DFT results

Q: What does r²SCAN give for Rb2Li5B7O14 [Ama2]?
A: The shear modulus is 30.4 GPa, the Young's modulus of elasticity is 73.6 GPa, the transverse contraction ratio is 0.21, the mass density is 2.75 g/cm³, the incompressibility K is 34.9 GPa and the A^U is 4.1.

Q: What does r2SCAN+rVV10 give for C24H26Cr [P-1]?
A: The atomic volume is 8.9 Å³/atom.

Q: What does r²SCAN give for Al4Au3Ba [P4/mmm]?
A: The shortest Au–Al distance is 2.60 angstrom and the shortest Ba–Au distance is 3.46 angstrom.

Task: estimate the r2SCAN+rVV10 result for H2MnSe2 [C2/m].
Answer: current spin polarization 100 %